First-principles data

GGA-PBE run on CoZrP2 in P4/nmm, (100) surface, 3.6 Å film finished: vacuum work function = 4.4 eV
LDA run on NiSb2 in Pnnm, (001) surface, 11.7 Å film finished: vacuum work function = 4.7 eV
optB88-vdW run on orthorhombic CoPtGeSi in Pmc21, (010) slab, d_slab = 18.1 Å finished: vacuum work function = 4.6 eV
LDA run on rhombohedral MgAl4 in R-3m, (10-11) slab, d_slab = 10.1 Å finished: vacuum work function = 3.8 eV
LDA run on InSbSe3, neutral Se vacancy (V_{Se}) (next to 4 In and 2 Sb) in a sheet, 20-atom simulation cell finished: vacuum work function = 5.0 eV
GGA-PBE run on bcc Nb, (001) slab, d_slab = 6.6 Å finished: vacuum work function = 3.6 eV; vs experimental value: work function 4.02 eV (bcc, single crystal, (001) face)
GGA-PBE run on monoclinic FeTi2S4 in C2/m, (001) slab, d_slab = 10.1 Å (remark: doubtful) finished: vacuum work function = 5.0 eV
revPBE run on WP, thin (100)-oriented layer, with a thickness of about 11 Å finished: vacuum work function = 4.8 eV